compound  symmetry  case  functional  lowest zone-centre optic mode frequency (negative when imaginary) [cm⁻¹]
HfZrSnTe6  P312  -  r²SCAN+D3(BJ)  36.02
Mg2AuGaSe4  I-42m  -  PBEsol  17.72
CaMgS2  P4/mmm  -  LDA  114.4
ScZr4Cd  Cmmm  -  PET-MAD-S 1.6 (machine-learned potential)  98.22
aluminium chloride  R-3  -  optB88-vdW  117.8
Ta6NiPt3  Amm2  +0.75% biaxial strain in the (100) plane  EAM (force field)  39.50
WNiCu2  P4mm  -  MACE-MPA-0 (machine-learned potential)  99.84
Nb6RuAu  Pm-3  -  HSE03  101.8
Al3N2P  P3m1  -  SevenNet-l3i5 (machine-learned potential)  52.83
CH2N4  P1  at 6 GPa  LDA  156.2
B2 cobalt aluminide  Pm-3m  [001]–[110] shear strain: +3%  r2SCAN  326.9
ScZrRuCo  F-43m  on the lattice of ScZrRuIr  PET-OMat-S (machine-learned potential)  154.7
LuCuGe  P63/mmc  -  HSE06  -75.66
tetragonal silver thiogallate  -  -  HSE06  40.37
ordered Sn0.9Si0.1  R3m  +3% equibiaxial strain in (0001)  GFN1-xTB (tight binding)  21.13
Be3CdS2Se2  R3m  -  PBEsol  41.48